Computed values

We ran HSE06-D3(BJ)//r2SCAN+rVV10 on the reaction Ru(acac)2(CO)2 → Ru(acac)(CO)2* + acac* (Ru(acac)2(CO)2 = bis(acetylacetonato)dicarbonylruthenium) on wurtzite CoO(0001) with 5.7 bridging OH per nm² (a model of cobalt's native oxide) (1.40 nm² cell) (remark: r2SCAN+rVV10 missed its lab check on barriers; a lower path may exist) and found that its transition-state energy (relative to the separated reactants) is 0.09 eV.
We ran rev-vdW-DF2//r2SCAN+rVV10 on the reaction HfCl4 → HfCl3* + Cl* at a full inhibitor layer of aniline (bound by aniline → C6H6N* + ½ H2; 3.4 per nm²) on W-terminated WC(0001), bare (0.88 nm² cell) (remark: not checked against measurements; the inhibitors move aside, over an unknown barrier; the layer has a lower form) and found that its transition-state energy (relative to the separated reactants) is 0.33 eV, its activation barrier (from the adsorbed state) is 1.13 eV and its reaction energy (from the separated reactants to the adsorbed products) is -1.81 eV.
We ran r2SCAN+rVV10 on the reaction MoO2Cl2 → MoO2Cl* + Cl* at a full inhibitor layer of benzaldehyde (bound by benzaldehyde → benzaldehyde*; 2.2 per nm²), less one molecule per cell, on TiN (100), bare (1.78 nm² cell) (remark: not checked against measurements) and found that its transition-state energy (relative to the separated reactants) is -3.69 eV, its activation barrier (from the adsorbed state) is 1.05 eV, its shift of the transition-state energy by the inhibitor (inhibited less uninhibited surface, each at its best site) is 0.26 eV and its reaction energy (from the separated reactants to the adsorbed products) is -3.81 eV.
We ran r2SCAN+rVV10 on the reaction Ru(EtCp)2 → C14H17Ru* + H* (by C-H scission; Ru(EtCp)2 = bis(ethylcyclopentadienyl)ruthenium) at a full inhibitor layer of 1,2-ethanedithiol (bound by ethanedithiol → C2H5S2* + ½ H2; 6.1 per nm²), less one molecule per cell, on pristine Cu(111) (1.48 nm² cell) (remark: not checked against measurements; the inhibitors move aside, over an unknown barrier; the reference layer relaxed to a lower form) and found that its transition-state energy (relative to the separated reactants) is 0.97 eV, its activation barrier (from the adsorbed state) is 1.81 eV, its shift of the transition-state energy by the inhibitor (inhibited less uninhibited surface, each at its best site) is 1.02 eV and its reaction energy (from the separated reactants to the adsorbed products) is 0.60 eV.